Q: What does PW91 give for YScAl₂N₄ (space group C2)?
A: The mean atomic volume is 11.1 Å^3/atom.

Task: estimate the PBEsol result for SbBPAs (space group R3m) (lattice parameters set to TlBPAs values).
Answer: average nearest-neighbor distance 2.132 Å and avg. NN distance at the Sb site (4 neighbors) 2.628 Å

Task: estimate the mBJ result for GaAl6BN8 (space group P-42m).
Answer: average electron effective mass 0.44 m_e

Task: estimate the MACE-MPA-0 (machine-learned potential) result for GeSi₄C (space group P3m1).
Answer: enthalpy of formation 0.28 eV per atom

Task: estimate the PBE+D3(BJ) result for SnSiTe (space group P4/nmm).
Answer: bulk modulus B_0 50 GPa

Q: What does PBEsol give for Y6ScAlN8 (space group C2/m) (-1% uniaxial strain along [001])?
A: The total energy per atom referenced to zero strain is 1.147 meV per atom and the σ (uniaxial, tension positive) is -2.704 GPa.

Task: estimate the PBE+U result for Cd2CoGeO5 (space group P21).
Answer: mean atomic volume 13.5 Å^3/atom

Q: What does SCAN give for Ga₂AsBi (space group P3m1) (under uniaxial strain of +2% in the [11̄00] direction)?
A: The calculated band gap is 0.00 eV.

Task: estimate the HSE06@PBE result for KBaI3 (space group P4/mbm).
Answer: calculated band gap 4.16 eV

Task: estimate the PET-OMAD-S (machine-learned potential) result for ordered CdS₀.₇₅Se₀.₂₅ (space group P4̄3m) (under uniaxial strain of -1% in the [110] direction).
Answer: total energy per atom referenced to zero strain 0.360 meV per atom and σ (uniaxial, tension positive) -0.451 GPa

Q: What does PBEsol give for ScIn₃O₆ (space group R3) (under uniaxial strain of -2% in the [0001] direction)?
A: The mean transverse strain ε_trans is 0.533 %.

Q: What does PBE give for ordered Si₀.₁₂₅Ge₀.₈₇₅ (space group Amm2) (remark: without LO-TO splitting)?
A: The highest optical phonon frequency at Γ is 365 1/cm.

Q: What does HSE06@PBE give for HfZr₂O₆ (space group I4/mmm) (P = 6 GPa)?
A: The calculated band gap is 5.43 eV.

Task: estimate the PET-OMat-S (machine-learned potential) result for CrIn₂TiO₆ (space group P6̄m2).
Answer: mean atomic volume 12.4 Å^3/atom

Task: estimate the PBEsol result for tetragonal CsO₂ (space group I4/mmm) (P = 0.5 GPa).
Answer: near-Fermi-level density of states (DOS, window half-width ≈ 0.2 eV) 2.058 states/eV per atom and avg. Fermi velocity v_F 1.023 10⁵ m/s

When unstrained BaTiO3 (Pm-3m) is measured, the band gap is 3.41 eV (thermal gap from high-temperature equilibrium conductivity (above 600 C), conductivity minimum vs PO2).
Task: estimate the GW (G0W0@PBE) result for cubic BaTiO₃ (+1% equibiaxial strain in (001)).
Answer: calculated band gap 2.95 eV